Simulation summary

GGA-PBEsol gives In2AlN3 (P-3m1, No. 164) (under biaxial strain of -2.4% in the (0001) plane) a strain energy of 20.01 meV per atom and an average in-plane normal stress (+ tensile, − compressive) of -12.17 GPa.

GGA-PBEsol gives MgCd2Zn2S5 (Imm2, No. 44) (under biaxial strain of -1% in the (001) plane) a strain energy of 0.894 meV per atom and an average in-plane normal stress (+ tensile, − compressive) of -0.659 GPa.

PBEsol+DMFT predicts that SrRh4P3 (P4/mmm) has a largest long-lived d-shell local moment in the paramagnetic state of 0.028 Bohr magnetons, a max. d-shell μ_inst of 1.199 Bohr magnetons and a quasiparticle mass enhancement of 1.059.

vdW-DF predicts that HfNi2B2 (Fmmm, No. 69) has a calculated Eg of 0.00 eV.

r²SCAN predicts that Ba2ZnCd3O6 (C2) (remark: doubtful) has a mean clamped-ion dielectric constant of 4.730 and a zero-frequency electronic refractive index (directional average) of 2.175.

MACE-MPA-0 (machine-learned potential) predicts that BaCdSe2 (P63/mmc, No. 194) has a GH of 9.67 GPa, a Hill Young's modulus EH of 27.01 GPa, an elastic stiffness constant C11 of 55.73 GPa, an elastic stiffness constant C12 of 46.65 GPa, an elastic stiffness constant C13 of 28.84 GPa and an elastic stiffness constant C33 of 73.34 GPa.

PBE0 predicts that Fr2MoCuI6 (Fm-3m, No. 225) (under 1 GPa) (remark: not the ground state) has a highest spin magnetic moment among all atomic sites of 2.578 Bohr magnetons.

HSE gives MnSnAl (P42/mmc, No. 131) a N(E) within ~0.2 eV of EF of 0.341 states/eV per atom, a spin polarization ratio near the Fermi energy of 11.85 % and a highest spin magnetic moment among all atomic sites of 3.946 Bohr magnetons.